SevenNet-0 (machine-learned potential) predicts that hexagonal CsTaTe3 (space group P63/mmc) has an average volume per atom of 38.8 A^3/atom.

optB88-vdW gives tetragonal CoNbMo2O10 (space group P4mm) (remark: doubtful: the gap is so narrow that the bands may be inverted) a conduction-band effective mass of 1.30 mₑ.

PBE predicts that HfTiSi2 (space group Pmc21) (+1% biaxial strain in the (001) plane) has an average volume per atom of 16.3 A^3/atom.

revTPSS predicts that MgPb2S2Se (space group P3m1) has a conduction-band effective mass of 0.53 mₑ.

PBE predicts that MnFePd2 (space group Pmmm) (on the lattice of MnFeNi2) (remark: doubtful) has an electronic density of states near the Fermi level (within about 0.2 eV) of 0.941 states/eV per atom.

PBE gives hexagonal MnNiAl (space group P63/mmc) (uniaxially strained by +2% along [1-100]) an average volume per atom of 12.8 A^3/atom.

PBE+D3(BJ) gives TiSnS4 (space group C2/m) an average volume per atom of 20.4 A^3/atom.

PBEsol gives tetragonal CoRuGeSi (space group P4mm) a formation energy per atom of -0.26 eV per atom.